Calculated properties

- Pb₃Se₂Te (P6̄m2): PET-MAD-S 1.6 (machine-learned potential) formation energy from the elements -0.47 eV atom⁻¹
- MnCoNi₆ (P4/mmm): optB86b-vdW average DOS within approximately ±0.2 eV of the Fermi level 1.198 states/eV per atom, electron spin polarization in an energy window around EF -64.84 %, largest local spin magnetic moment μ_spin 3.324 μB
- ordered Ga₁.₅Al₀.₅NAs (Cm): PBEsol As-site bond length averaged over the 4 nearest neighbours 2.399 angstrom
- Fe₂MnNi (P4/mmm): MACE-MPA-0 (machine-learned potential) formation energy from the elements 0.00 eV atom⁻¹
- Ti2TaCo6Al3 (Pmm2), +1.5% biaxial strain in the (001) plane: LDA total magnetic moment per atom 0.00 μB per atom
- Ba2TaSnO6 (P4/mmm), +3% biaxial strain in the (001) plane: PBE (remark: doubtful) average DOS within approximately ±0.4 eV of the Fermi level 0.174 states/eV per atom
- hcp Ni (P63/mmc): ADP (force field) bulk modulus 158 GPa [experiment: Ni (fcc, Fm-3m): bulk modulus 190 GPa]
- Ti₂Mo₃Co₃ (Amm2): PET-OMat-S (machine-learned potential) (remark: without LO-TO splitting) highest Γ-point phonon frequency 297 1/cm